Simulation summary

According to r²SCAN+rVV10, the reaction O-H* + Al(iBu)3 → O-Al(iBu)2* + isobutane (first ligand exchange) on hydroxylated α-cristobalite SiO₂(101) (single silanols, 4.9 OH/nm²) (1.63 nm² cell) has a vacuum-referenced highest occupied level of the reacted slab once any volatile product has desorbed of -6.10 eV, a lowest unoccupied eigenvalue of the final-state slab (E_vac = 0, any gas-phase product removed) of -1.53 eV and a difference in surface-normal dipole per cell, reacted surface without any gaseous product minus the step's starting surface (positive towards the vacuum) of 0.12 e Å.